Computed values

Sc,P-codoped polar orthorhombic Hf₀.₅Zr₀.₅O₂ (Pca2₁) with 3.12% Sc and 3.12% P on the cation sites, stress-free, one quasi-random Hf15Zr15ScPO64 cell, uniform polarization reversal with the polar and spacer layers swapping roles | HSE06 on r2SCAN+rVV10 geometries (remark: not checked against measurements; may be too low, as this method's own top may lie elsewhere) | switching barrier 41.7 meV per formula unit
reaction MoCpN(CO)* → MoCpN* + CO* on Mo(110) precovered with 10.7 O per nm², 1.12 nm² cell | optB88-vdW//rev-vdW-DF2 (remark: the same calculation in rev-vdW-DF2 missed its lab check on clean surfaces' barriers; the layer has a lower arrangement that the search missed; the barrier may be far too high, as the path may not begin at the reactant's lowest pose; the layer rearranges into a higher form than its reference, and a lower one may exist; the clean surface was searched harder than the layer; it binds differently on the clean surface) | energy of the transition state less that on the clean surface, both relative to the gas 1.99 eV
hydroxylated m-HfO₂(1̄11) surface (OH coverage: 2.3 nm⁻² terminal, 2.3 nm⁻² bridging), band of the O-H stretch of OH bonded to Hf (one mode per cell) at the reacting site before the step O-H* + AlEt3 → O-AlEt2* + C2H6, 1.3 nm² cell | r2SCAN+rVV10 (remark: not checked against measurements) | infrared intensity (per cell, field normal to the surface) 12 km/mol
AlAs (space group #216), in shear on (001) along [110], other stresses relaxed | DFT (r2SCAN) | true shear stress (at 1.4% shear strain) 0.83 GPa | true shear stress (at 3.5% shear strain) 2.04 GPa | true shear stress (at 7% shear strain) 4.03 GPa | true shear stress (at 10.5% shear strain) 5.94 GPa | true shear stress (at 14% shear strain) 7.74 GPa | true shear stress (at 17.5% shear strain) 9.35 GPa
hydrogen interstitial defect in a-Ga-Zn-O, Ga/Zn = 1/5, mean over samples | HSE06 + transition-state theory with r2SCAN prefactors (remark: a learned potential made the glass; the activation energy is too high, to judge by measurements) | log10 of the defect's diffusivity in cm²/s (charge +1, at 100 °C) -18.4
a-InGaZnO (In:Ga:Zn = 1:2:1), Ga atom (bonded to 4 O; 3.09 Å from the defect) at interstitial H (charge -1; as a hydroxyl; nearest metals Zn at 2.2 Å, Ga at 2.2 Å, In at 2.7 Å, Zn at 2.8 Å and Ga at 3.1 Å) | LAK on r2SCAN geometries (remark: such values missed their lab check; a learned potential made the glass; metals trap two of the electrons, and in HSE06 such forms are almost never as stable as charge +1) | quadrupole coupling C_Q of ⁷¹Ga 8.8 MHz
PtAl₂ (space group #225), Ta diffusing by the vacancy mechanism, on Al's site, paired with a vacancy of Al | PBEsol on r2SCAN geometries (remark: the same calculation in r2SCAN missed its lab check) | activation energy of diffusion at a fixed vacancy concentration 1.23 eV
wurtzite ZnO (space group P63mc), Cu on Zn's site next to interstitial Li, charge +1, spin 1/2, about C1 symmetry, nucleus: Zn with 4 O at 1.90 to 2.03 Å and 1 Li at 2.42 Å, 3.49 Å from the atom with the most spin | r2SCAN on HSE06 geometries | quadrupole coupling eQVzz/h of ⁶⁷Zn -17.5 MHz | net spin on the atom (in its Voronoi cell) 0.001 electrons
Al(CH3CH(CH2)CH3)3 adsorbed on Al-terminated RuAl(100) precovered with 2.5 (Cp) per nm², 1.61 nm² cell | rev-vdW-DF2 (remark: this method missed its lab check on clean surfaces) | adsorption energy (negative if bound) -0.93 eV
C dangling bond (three Si back bonds) near the interface of SiO₂ with the polar faces of 4H-SiC, 0.8 Å into the 4H-SiC from interface 2, the C face, (000-1), of 4H-SiC against SiO2, total charge +1, reaction: C-H → bare C + H on a nearby anion | r2SCAN + harmonic transition-state theory (remark: one path at one site in one model; the products have a lower arrangement; only H's modes are counted; no tunnelling; the same calculation in HSE06 missed its lab check) | kinetic isotope effect on the reverse rate, hydrogen over deuterium (at 125 °C) 4.3 | kinetic isotope effect on the reverse rate, hydrogen over deuterium (at 400 °C) 2.6
InGaZnO₄ (space group #10), F in an interstitial position paired with Li incorporated on the Zn sublattice, Ga and Zn ordered in rows, charge +1, spin 3/2, about C1 symmetry, nucleus: In with 6 O at 2.15 to 2.25 Å, 5.08 Å from the atom with the most spin | hybrid DFT (HSE06) (remark: the isotropic part lacks core polarization) | isotropic ¹¹⁵In hyperfine coupling a -4.25 MHz | axial ¹¹⁵In hyperfine coupling b (A∥ = a + 2b) 0.09 MHz
gaseous SnMe2(iPr), name: isopropyldimethyltin | CCSD(T)//ωB97X-D3(BJ) (remark: not checked against measurements) | vertical ionization energy 7.05 eV | adiabatic ionization energy 6.26 eV | vertical electron affinity 1.04 eV | adiabatic electron affinity 1.71 eV | anion vertical detachment energy 2.09 eV
a single Ti adatom on Cu(100) under 3% of biaxial tension | r2SCAN+rVV10 | distance to the nearest Cu atom (at the easiest hop's saddle) 2.36 Å | height above the clean surface's outermost atom (at the easiest hop's saddle) 1.72 Å | Bader charge (at the easiest hop's saddle) 0.95 e | magnitude of its Hirshfeld spin moment (at the easiest hop's saddle) 1.88 μB
a Si dangling bond (backed by three O) with Al in place of the Si near the interface of SiO2 on Si0.75Ge0.25(110) strained to Si, 4.3 Å into the amorphous SiO2 from interface 2 | DFT (r2SCAN) (remark: one site in one model; shallow levels aren't counted) | stable charge across the gap of Si0.75Ge0.25 0.00 e
Ge dangling bond with two Ge and one Si back-bond near the SiO₂/Si₀.₂₅Ge₀.₇₅(001) interface, the Si₀.₂₅Ge₀.₇₅ relaxed, 0.5 Å into the Si0.25Ge0.75 from interface 2, total charge 0, reaction: Ge• + HF → Ge-F + H | HSE06 + transition-state theory with a kT/h prefactor (remark: one path at one site in one model; the released atom ends up bonded, not free; not checked against measurements) | log10 of the zero-point-corrected forward rate per second (at 125 °C) -2.3 | log10 of the zero-point-corrected forward rate per second (at 400 °C) 4.2 | log10 of the zero-point-corrected reverse rate per second (at 125 °C) -4.6 | log10 of the zero-point-corrected reverse rate per second (at 400 °C) 2.8
amorphous gallium zinc oxide with an atomic Ga:Zn ratio of 5:1, O atom (bonded to 3 Ga at 1.80 to 1.91 Å), defect-free, quenched sample 3 | r2SCAN with semicore states (remark: such values missed their lab check; a learned potential made the glass) | quadrupole coupling C_Q of ¹⁷O 5.39 MHz